First-principles data

At the r2SCAN-L level, AgTeO [P1] (-2% biaxial strain in the (001) plane) shows a volume of 20 Å^3/atom.
At the DFT (PBEsol) level, GdSnO [#129] shows an average DOS within approximately ±0.2 eV of the Fermi level of 0.220 states/eV per atom, a spin polarization ratio near the Fermi energy of 1.94 %, a G_H of 31.65 GPa, a Young's modulus (Voigt–Reuss–Hill average) of 83.12 GPa, a stiffness matrix element C11 of 114.5 GPa and a stiffness matrix element C12 of 65.09 GPa.